{"compound": "B4 Rh5 Sr2", "space_group": "Fmmm", "system": "r2SCAN structure, axes a < b < c", "method": "LAK + Boltzmann transport with a constant mean free path", "remark": "the same calculation in r2SCAN missed its lab check", "ordinary Hall effect (OHE) coefficient in a weak a-axis magnetic field at 295 K (negative for electrons) [×10⁻¹⁰ m³/C]": 2.30, "normal Hall coefficient at 295 K (low field along b, negative for n-type conduction) [×10⁻¹⁰ m³/C]": 6.37, "low-field ordinary Hall coefficient RH at 295 K for B ∥ c [×10⁻¹⁰ m³/C]": 5.71, "orientation-averaged normal Hall coefficient at 295 K (low field, negative for n-type conduction) [×10⁻¹⁰ m³/C]": 4.79}
{"compound": "CaNi2P2", "space_group": "I4/mmm", "system": "r2SCAN structure", "method": "LAK + Boltzmann transport with a constant mean free path", "remark": "the same calculation in r2SCAN missed its lab check", "ordinary Hall effect (OHE) coefficient in a weak a-axis magnetic field at 295 K (negative for electrons) [×10⁻¹⁰ m³/C]": -0.407, "low-field ordinary Hall coefficient RH at 295 K for B ∥ c [×10⁻¹⁰ m³/C]": 0.032, "orientation-averaged normal Hall coefficient at 295 K (low field, negative for n-type conduction) [×10⁻¹⁰ m³/C]": -0.261}
{"compound": "triclinic iridium ditelluride", "system": "r2SCAN structure, axes a < b < c", "method": "HSE06 + Boltzmann transport with a constant relaxation time", "remark": "the same calculation in r2SCAN missed its lab check on Hall coefficients for a constant mean free path; without dispersion, so weakly bound layers or chains may lie too far apart; the mean Hall coefficient's sign depends on the scattering that is assumed; so anisotropic that a polycrystal's value can lie far from the mean", "orientation-averaged normal Hall coefficient at 295 K (low field, negative for n-type conduction) [×10⁻¹⁰ m³/C]": 0.361}
{"compound": "Ge4 Rh1", "space_group": "P3_121", "system": "r2SCAN structure", "method": "r2SCAN + SOC + Boltzmann transport with a constant mean free path", "remark": "the same calculation in r2SCAN missed its lab check; so anisotropic that a polycrystal's value can lie far from the mean", "ordinary Hall effect (OHE) coefficient in a weak a-axis magnetic field at 295 K (negative for electrons) [×10⁻¹⁰ m³/C]": 6.92, "low-field ordinary Hall coefficient RH at 295 K for B ∥ c [×10⁻¹⁰ m³/C]": 22.3, "orientation-averaged normal Hall coefficient at 295 K (low field, negative for n-type conduction) [×10⁻¹⁰ m³/C]": 12.1}
{"compound": "Zr2NiP", "space_group": "P21/m", "system": "r2SCAN structure, axes b < a < c", "method": "r2SCAN + SOC + Boltzmann transport with a constant relaxation time", "remark": "the same calculation in r2SCAN missed its lab check on Hall coefficients for a constant mean free path; so anisotropic that a polycrystal's value can lie far from the mean", "orientation-averaged normal Hall coefficient at 295 K (low field, negative for n-type conduction) [×10⁻¹⁰ m³/C]": 1.56}
{"compound": "Mo2 S2 Sb1", "space_group": "P2_1/m", "system": "r2SCAN structure, axes b < a < c", "method": "LAK + Boltzmann transport with a constant mean free path", "remark": "the same calculation in r2SCAN missed its lab check; so anisotropic that a polycrystal's value can lie far from the mean", "orientation-averaged normal Hall coefficient at 295 K (low field, negative for n-type conduction) [×10⁻¹⁰ m³/C]": 4.34}
{"compound": "Nb2 Te3", "space_group": "C2/m", "system": "r2SCAN structure, axes b < c < a", "method": "LAK + Boltzmann transport with a constant relaxation time", "remark": "the same calculation in r2SCAN missed its lab check on Hall coefficients for a constant mean free path; without dispersion, so weakly bound layers or chains may lie too far apart; the mean Hall coefficient's sign depends on the scattering that is assumed; so anisotropic that a polycrystal's value can lie far from the mean", "orientation-averaged normal Hall coefficient at 295 K (low field, negative for n-type conduction) [×10⁻¹⁰ m³/C]": -6.44}
{"compound": "La4CoCd", "space_group": "F-43m", "system": "r2SCAN structure", "method": "r2SCAN + Boltzmann transport with a constant mean free path", "remark": "this method missed its lab check", "weak-field ordinary Hall coefficient at 295 K [×10⁻¹⁰ m³/C]": -12.2}
{"compound": "LaRh3Ga2", "space_group": "P6/mmm", "system": "r2SCAN structure", "method": "r2SCAN + SOC + Boltzmann transport with a constant mean free path", "remark": "the same calculation in r2SCAN missed its lab check; may not be converged; so anisotropic that a polycrystal's value can lie far from the mean", "ordinary Hall effect (OHE) coefficient in a weak a-axis magnetic field at 295 K (negative for electrons) [×10⁻¹⁰ m³/C]": -0.708, "low-field ordinary Hall coefficient RH at 295 K for B ∥ c [×10⁻¹⁰ m³/C]": 10.3, "orientation-averaged normal Hall coefficient at 295 K (low field, negative for n-type conduction) [×10⁻¹⁰ m³/C]": 2.98}
{"compound": "B2 C1 Rh2 Y1", "space_group": "I4/mmm", "system": "r2SCAN structure", "method": "HSE06 + Boltzmann transport with a constant relaxation time", "remark": "the same calculation in r2SCAN missed its lab check on Hall coefficients for a constant mean free path", "ordinary Hall effect (OHE) coefficient in a weak a-axis magnetic field at 295 K (negative for electrons) [×10⁻¹⁰ m³/C]": 1.40, "low-field ordinary Hall coefficient RH at 295 K for B ∥ c [×10⁻¹⁰ m³/C]": 1.33, "orientation-averaged normal Hall coefficient at 295 K (low field, negative for n-type conduction) [×10⁻¹⁰ m³/C]": 1.38}
{"compound": "Au1 Tl2", "space_group": "I4/mcm", "system": "r2SCAN structure", "method": "r2SCAN + SOC + Boltzmann transport with a constant mean free path", "remark": "the same calculation in r2SCAN missed its lab check", "ordinary Hall effect (OHE) coefficient in a weak a-axis magnetic field at 295 K (negative for electrons) [×10⁻¹⁰ m³/C]": -2.78, "low-field ordinary Hall coefficient RH at 295 K for B ∥ c [×10⁻¹⁰ m³/C]": -0.166, "orientation-averaged normal Hall coefficient at 295 K (low field, negative for n-type conduction) [×10⁻¹⁰ m³/C]": -1.91}
{"compound": "KZrS2", "space_group": "R-3m", "system": "r2SCAN structure", "method": "r2SCAN + SOC + Boltzmann transport with a constant mean free path", "remark": "the same calculation in r2SCAN missed its lab check; the lattice has imaginary phonons at 295 K in one or more functionals; so anisotropic that a polycrystal's value can lie far from the mean", "ordinary Hall effect (OHE) coefficient in a weak a-axis magnetic field at 295 K (negative for electrons) [×10⁻¹⁰ m³/C]": -3.13, "low-field ordinary Hall coefficient RH at 295 K for B ∥ c [×10⁻¹⁰ m³/C]": -4.31, "orientation-averaged normal Hall coefficient at 295 K (low field, negative for n-type conduction) [×10⁻¹⁰ m³/C]": -3.53}
{"compound": "hexagonal Laves phase ScOs2", "system": "r2SCAN structure", "method": "r2SCAN + SOC + Boltzmann transport with a constant mean free path", "remark": "the same calculation in r2SCAN missed its lab check; a component's sign depends on the scattering that is assumed; so anisotropic that a polycrystal's value can lie far from the mean", "ordinary Hall effect (OHE) coefficient in a weak a-axis magnetic field at 295 K (negative for electrons) [×10⁻¹⁰ m³/C]": 0.291, "low-field ordinary Hall coefficient RH at 295 K for B ∥ c [×10⁻¹⁰ m³/C]": -0.643, "orientation-averaged normal Hall coefficient at 295 K (low field, negative for n-type conduction) [×10⁻¹⁰ m³/C]": -0.020}
{"compound": "B1 Sn3 Zr5", "space_group": "P6_3/mcm", "system": "r2SCAN structure", "method": "HSE06 + Boltzmann transport with a constant mean free path", "remark": "the same calculation in r2SCAN missed its lab check; the mean Hall coefficient's sign depends on the scattering that is assumed; so anisotropic that a polycrystal's value can lie far from the mean", "ordinary Hall effect (OHE) coefficient in a weak a-axis magnetic field at 295 K (negative for electrons) [×10⁻¹⁰ m³/C]": -4.02, "low-field ordinary Hall coefficient RH at 295 K for B ∥ c [×10⁻¹⁰ m³/C]": -0.599, "orientation-averaged normal Hall coefficient at 295 K (low field, negative for n-type conduction) [×10⁻¹⁰ m³/C]": -2.88}
{"compound": "L12 LuPt3", "space_group": "Pm-3m", "method": "r2SCAN + Boltzmann transport with electron-phonon scattering", "remark": "this method missed its lab check on Hall coefficients for a constant mean free path", "weak-field ordinary Hall coefficient at 295 K [×10⁻¹⁰ m³/C]": 2.65, "295 K carrier Hall mobility (phonon scattering only) [cm²/(V s)]": 17}
{"compound": "CrB-type CaSi", "space_group": "Cmcm", "system": "r2SCAN structure, axes c < a < b", "method": "PBEsol + Boltzmann transport with a constant relaxation time", "remark": "the same calculation in r2SCAN missed its lab check on Hall coefficients for a constant mean free path; the mean Hall coefficient's sign depends on the scattering that is assumed; so anisotropic that a polycrystal's value can lie far from the mean", "ordinary Hall effect (OHE) coefficient in a weak a-axis magnetic field at 295 K (negative for electrons) [×10⁻¹⁰ m³/C]": -6.21, "normal Hall coefficient at 295 K (low field along b, negative for n-type conduction) [×10⁻¹⁰ m³/C]": 10.4, "low-field ordinary Hall coefficient RH at 295 K for B ∥ c [×10⁻¹⁰ m³/C]": 5.50, "orientation-averaged normal Hall coefficient at 295 K (low field, negative for n-type conduction) [×10⁻¹⁰ m³/C]": 3.25}
{"compound": "O1 Zr3", "space_group": "R32", "system": "r2SCAN structure", "method": "HSE06 + Boltzmann transport with a constant mean free path", "remark": "the same calculation in r2SCAN missed its lab check; so anisotropic that a polycrystal's value can lie far from the mean", "ordinary Hall effect (OHE) coefficient in a weak a-axis magnetic field at 295 K (negative for electrons) [×10⁻¹⁰ m³/C]": -8.24, "low-field ordinary Hall coefficient RH at 295 K for B ∥ c [×10⁻¹⁰ m³/C]": -5.59, "orientation-averaged normal Hall coefficient at 295 K (low field, negative for n-type conduction) [×10⁻¹⁰ m³/C]": -7.36}
{"compound": "Ni3 Si5 Y2", "space_group": "Ibam", "system": "r2SCAN structure, axes c < a < b", "method": "r2SCAN + SOC + Boltzmann transport with a constant relaxation time", "remark": "the same calculation in r2SCAN missed its lab check on Hall coefficients for a constant mean free path", "ordinary Hall effect (OHE) coefficient in a weak a-axis magnetic field at 295 K (negative for electrons) [×10⁻¹⁰ m³/C]": 7.88, "normal Hall coefficient at 295 K (low field along b, negative for n-type conduction) [×10⁻¹⁰ m³/C]": 9.69, "low-field ordinary Hall coefficient RH at 295 K for B ∥ c [×10⁻¹⁰ m³/C]": 14.5, "orientation-averaged normal Hall coefficient at 295 K (low field, negative for n-type conduction) [×10⁻¹⁰ m³/C]": 10.7}
{"compound": "ScRhSi2", "space_group": "Pnma", "system": "r2SCAN structure, axes b < a < c", "method": "r2SCAN + Boltzmann transport with a constant relaxation time", "remark": "this method missed its lab check on Hall coefficients for a constant mean free path; may not be converged; so anisotropic that a polycrystal's value can lie far from the mean", "ordinary Hall effect (OHE) coefficient in a weak a-axis magnetic field at 295 K (negative for electrons) [×10⁻¹⁰ m³/C]": -1.12, "normal Hall coefficient at 295 K (low field along b, negative for n-type conduction) [×10⁻¹⁰ m³/C]": -4.42, "low-field ordinary Hall coefficient RH at 295 K for B ∥ c [×10⁻¹⁰ m³/C]": 16.1, "orientation-averaged normal Hall coefficient at 295 K (low field, negative for n-type conduction) [×10⁻¹⁰ m³/C]": 3.51}
{"compound": "FeB-type titanium monoboride", "system": "r2SCAN structure, axes b < c < a", "method": "HSE06 + Boltzmann transport with a constant relaxation time", "remark": "the same calculation in r2SCAN missed its lab check on Hall coefficients for a constant mean free path; so anisotropic that a polycrystal's value can lie far from the mean", "ordinary Hall effect (OHE) coefficient in a weak a-axis magnetic field at 295 K (negative for electrons) [×10⁻¹⁰ m³/C]": 0.277, "normal Hall coefficient at 295 K (low field along b, negative for n-type conduction) [×10⁻¹⁰ m³/C]": 2.20, "low-field ordinary Hall coefficient RH at 295 K for B ∥ c [×10⁻¹⁰ m³/C]": 0.525, "orientation-averaged normal Hall coefficient at 295 K (low field, negative for n-type conduction) [×10⁻¹⁰ m³/C]": 1.00}
{"compound": "hexagonal rhenium diboride", "space_group": "P6_3/mmc", "system": "r2SCAN structure", "method": "r2SCAN + SOC + Boltzmann transport with a constant mean free path", "remark": "the same calculation in r2SCAN missed its lab check; the mean Hall coefficient's sign depends on the scattering that is assumed; so anisotropic that a polycrystal's value can lie far from the mean", "ordinary Hall effect (OHE) coefficient in a weak a-axis magnetic field at 295 K (negative for electrons) [×10⁻¹⁰ m³/C]": 1.70, "low-field ordinary Hall coefficient RH at 295 K for B ∥ c [×10⁻¹⁰ m³/C]": -2.27, "orientation-averaged normal Hall coefficient at 295 K (low field, negative for n-type conduction) [×10⁻¹⁰ m³/C]": 0.374}
{"compound": "Ge1 Hf1 Ru1", "space_group": "P-62m", "system": "r2SCAN structure", "method": "r2SCAN + SOC + Boltzmann transport with a constant mean free path", "remark": "the same calculation in r2SCAN missed its lab check; a component's sign depends on the scattering that is assumed; so anisotropic that a polycrystal's value can lie far from the mean", "ordinary Hall effect (OHE) coefficient in a weak a-axis magnetic field at 295 K (negative for electrons) [×10⁻¹⁰ m³/C]": -2.47, "low-field ordinary Hall coefficient RH at 295 K for B ∥ c [×10⁻¹⁰ m³/C]": -21.2, "orientation-averaged normal Hall coefficient at 295 K (low field, negative for n-type conduction) [×10⁻¹⁰ m³/C]": -8.72}
{"compound": "Heusler Ni2ZrAl", "system": "r2SCAN structure", "method": "HSE06 + Boltzmann transport with a constant mean free path", "remark": "the same calculation in r2SCAN missed its lab check; the lattice has imaginary phonons at 295 K in one or more functionals", "weak-field ordinary Hall coefficient at 295 K [×10⁻¹⁰ m³/C]": 0.017}
{"compound": "Nb1 Rh3", "space_group": "Pm-3m", "system": "r2SCAN structure", "method": "LAK + Boltzmann transport with a constant relaxation time", "remark": "the same calculation in r2SCAN missed its lab check on Hall coefficients for a constant mean free path", "weak-field ordinary Hall coefficient at 295 K [×10⁻¹⁰ m³/C]": 2.92}
{"compound": "In7 Pt3", "space_group": "Im-3m", "system": "r2SCAN structure", "method": "LAK + Boltzmann transport with a constant mean free path", "remark": "the same calculation in r2SCAN missed its lab check; the mean Hall coefficient's sign depends on the scattering that is assumed", "weak-field ordinary Hall coefficient at 295 K [×10⁻¹⁰ m³/C]": 2.47}
{"compound": "Be1 Ta2", "space_group": "I4/mcm", "system": "r2SCAN structure", "method": "r2SCAN + SOC + Boltzmann transport with a constant mean free path", "remark": "the same calculation in r2SCAN missed its lab check", "ordinary Hall effect (OHE) coefficient in a weak a-axis magnetic field at 295 K (negative for electrons) [×10⁻¹⁰ m³/C]": 1.78, "low-field ordinary Hall coefficient RH at 295 K for B ∥ c [×10⁻¹⁰ m³/C]": 5.06, "orientation-averaged normal Hall coefficient at 295 K (low field, negative for n-type conduction) [×10⁻¹⁰ m³/C]": 2.87}
{"compound": "h-Al2Ti", "system": "r2SCAN structure, axes a < c < b", "method": "r2SCAN + Boltzmann transport with a constant mean free path", "remark": "this method missed its lab check; the bands' parts of the mean Hall coefficient nearly cancel, so unequal scattering could change even its sign", "ordinary Hall effect (OHE) coefficient in a weak a-axis magnetic field at 295 K (negative for electrons) [×10⁻¹⁰ m³/C]": -1.07, "normal Hall coefficient at 295 K (low field along b, negative for n-type conduction) [×10⁻¹⁰ m³/C]": -0.551, "low-field ordinary Hall coefficient RH at 295 K for B ∥ c [×10⁻¹⁰ m³/C]": 0.943, "orientation-averaged normal Hall coefficient at 295 K (low field, negative for n-type conduction) [×10⁻¹⁰ m³/C]": -0.227}
{"compound": "Mo6 S8 Tl1", "space_group": "R-3", "system": "r2SCAN structure", "method": "HSE06 + Boltzmann transport with a constant mean free path", "remark": "the same calculation in r2SCAN missed its lab check", "ordinary Hall effect (OHE) coefficient in a weak a-axis magnetic field at 295 K (negative for electrons) [×10⁻¹⁰ m³/C]": -9.57, "low-field ordinary Hall coefficient RH at 295 K for B ∥ c [×10⁻¹⁰ m³/C]": -5.55, "orientation-averaged normal Hall coefficient at 295 K (low field, negative for n-type conduction) [×10⁻¹⁰ m³/C]": -8.23}
{"compound": "elemental barium", "space_group": "Im-3m", "method": "PBEsol + Boltzmann transport with electron-phonon scattering", "remark": "the same calculation in r2SCAN missed its lab check on Hall coefficients for a constant mean free path; the structure isn't fully relaxed", "weak-field ordinary Hall coefficient at 295 K [×10⁻¹⁰ m³/C]": 10.9, "295 K carrier Hall mobility (phonon scattering only) [cm²/(V s)]": 36}
{"compound": "Hg1 Sr1", "space_group": "Pm-3m", "system": "r2SCAN structure", "method": "r2SCAN + Boltzmann transport with a constant mean free path", "remark": "this method missed its lab check; the bands' parts of the mean Hall coefficient nearly cancel, so unequal scattering could change even its sign", "weak-field ordinary Hall coefficient at 295 K [×10⁻¹⁰ m³/C]": 0.485}
{"compound": "Ag1 Au1 Cd2", "space_group": "Fm-3m", "system": "r2SCAN structure", "method": "PBEsol + Boltzmann transport with a constant mean free path", "remark": "the same calculation in r2SCAN missed its lab check; the lattice has imaginary phonons at 295 K in one or more functionals", "weak-field ordinary Hall coefficient at 295 K [×10⁻¹⁰ m³/C]": 0.547}
{"compound": "Cu3 S4 Sb1", "space_group": "Pmn2_1", "system": "r2SCAN structure, axes c < b < a", "method": "LAK + Boltzmann transport with a constant mean free path", "remark": "the same calculation in r2SCAN missed its lab check; its Fermi surface is small, so slight doping could change this greatly; it has a gap, or nearly one, in some functional, so may be no metal", "ordinary Hall effect (OHE) coefficient in a weak a-axis magnetic field at 295 K (negative for electrons) [×10⁻¹⁰ m³/C]": -7390, "normal Hall coefficient at 295 K (low field along b, negative for n-type conduction) [×10⁻¹⁰ m³/C]": -6270, "low-field ordinary Hall coefficient RH at 295 K for B ∥ c [×10⁻¹⁰ m³/C]": -7990, "orientation-averaged normal Hall coefficient at 295 K (low field, negative for n-type conduction) [×10⁻¹⁰ m³/C]": -7220}